[r2SCAN + a Boltzmann size-effect model] Nb3B4 (Immm), averaged over orientations, single crystal with fully diffuse surfaces (remark: not checked against measurements; its bulk resistivity comes from a calculation that missed its lab check): resistivity of a 5 nm wide square wire at 295 K = 30.6 uOhm cm, resistivity of a 10 nm wide square wire at 295 K = 20.1 uOhm cm, resistivity of a 20 nm wide square wire at 295 K = 14.8 uOhm cm, resistivity of a 50 nm wide square wire at 295 K = 11.6 uOhm cm